{"compound": "IrCuSrO5", "space_group": "C2/c", "method": "r2SCAN+U", "iridium electric field gradient (Vzz) [×10²¹ V/m²]": 12.3, "η of the EFG at Ir": 0.37, "magnitude of CQ(Ir) [MHz]": 243, "highest NQR transition frequency for Ir [MHz]": 124}
{"compound": "Hg2Na3", "space_group": "P4_2/mnm", "method": "r2SCAN", "mercury electric field gradient (Vzz) [×10²¹ V/m²]": -6.95, "η of the EFG at Hg": 0.55, "magnitude of CQ(Hg) [MHz]": 65.0, "highest NQR transition frequency for Hg [MHz]": 34.1}
{"compound": "Zn6Cu3Pt", "space_group": "P2_1/m", "method": "r2SCAN", "platinum electric field gradient (Vzz) [×10²¹ V/m²]": 2.43, "η of the EFG at Pt": 0.37}
{"compound": "AuCs3IBr", "space_group": "P2_1/m", "method": "r2SCAN+rVV10", "gold electric field gradient (Vzz) [×10²¹ V/m²]": 23.1, "η of the EFG at Au": 0.97, "magnitude of CQ(Au) [MHz]": 305, "highest NQR transition frequency for Au [MHz]": 175}
{"compound": "Ga7Ir2Y3", "space_group": "Cmmm", "method": "r2SCAN", "iridium electric field gradient (Vzz) [×10²¹ V/m²]": -12.2, "η of the EFG at Ir": 0.44, "magnitude of CQ(Ir) [MHz]": 240, "highest NQR transition frequency for Ir [MHz]": 124}
{"compound": "Al3AuHf4", "space_group": "Pmm2", "method": "r2SCAN", "gold electric field gradient (Vzz) [×10²¹ V/m²]": 38.4, "η of the EFG at Au": 0.00, "magnitude of CQ(Au) [MHz]": 507, "highest NQR transition frequency for Au [MHz]": 254}
{"compound": "OsFr3F7", "space_group": "P4/mbm", "method": "r2SCAN", "osmium electric field gradient (Vzz) [×10²¹ V/m²]": 46.5, "η of the EFG at Os": 0.10, "magnitude of CQ(Os) [MHz]": 966, "highest NQR transition frequency for Os [MHz]": 484}
{"compound": "Al3Ir2NiTi2Zr", "space_group": "Amm2", "method": "r2SCAN", "iridium electric field gradient (Vzz) [×10²¹ V/m²]": 34.2, "η of the EFG at Ir": 0.11, "magnitude of CQ(Ir) [MHz]": 675, "highest NQR transition frequency for Ir [MHz]": 338}